Simulation summary

low-density amorphous structure of InGaZnO<sub>4</sub> at 4.75 grams per cubic centimetre, O atom (bonded to 1 In and 2 Ga at 1.82 to 2.10 Å) (the lower in coupling of 2 such), defect-free, melt-quenched sample 4 by LAK on r²SCAN geometries (remark: such values missed their lab check; a learned potential made the glass) => ¹⁷O NMR quadrupolar coupling parameter C_Q 3.59 MHz